First-principles data

1. SiH3F adsorbed on Ru/Si-terminated CsCl-type RuSi(110): rev-vdW-DF2 (remark: this method missed its lab check on binding energies; some starts fell apart, so it may be short-lived) harmonic Gibbs free energy of adsorption at 10 Pa and 200 °C -0.47 eV, harmonic Gibbs free energy of adsorption at 10 Pa and 300 °C -0.22 eV, harmonic Gibbs free energy of adsorption at 10 Pa and 400 °C 0.03 eV
2. Au in Fm-3m, substitutional Ge on the Au site at the (111) intrinsic stacking fault: r2SCAN (VASP) Q_Bader(Ge), site nearest the fault plane 0.5 e, distance from Ge on the site closest to the fault plane to its nearest Au neighbor 2.914 angstrom, off-center displacement of Ge at the site closest to the fault plane 0.00 angstrom, Bader charge of Ge far from the fault 0.5 e, smallest germanium–gold separation well away from the fault 2.908 angstrom, Ge off-site displacement (far from the fault plane) 0.00 angstrom
3. scission of SiI3* into SiI2* and I* on the (011) face of IrSi terminated by Si (axes b < a < c): harmonic transition-state theory on RPBE//rev-vdW-DF2 (remark: the saddle has no imaginary mode on a rigid slab) log10 of the forward rate coefficient in s⁻¹ at 200 °C 12.3, log10 of the forward rate coefficient in s⁻¹ at 300 °C 12.3, log10 of the forward rate coefficient in s⁻¹ at 400 °C 12.3, log10 k_b (s⁻¹ per site, unit coverages) at 300 °C 5.0
4. clean Si(001)-(2×1) with a subsurface Sn atom under the reaction site, reaction AsH3(g) → AsH2* + H* (dissociative adsorption) at the two atoms of one dimer (bare Si and bare Si), periodic surface cell, 2.36 nm²: HSE06-D3(BJ)//r2SCAN+rVV10 (remark: not checked against measurements) reaction energy relative to the separated reactants -2.55 eV